Computed values

Q: What does GGA-PBEsol give for In₃Ga₃P₃SbAs₂ (Cm)?
A: The alloy formation enthalpy from the P1 parent compounds InGaPAs and InGaPSb is 18.89 meV atom⁻¹.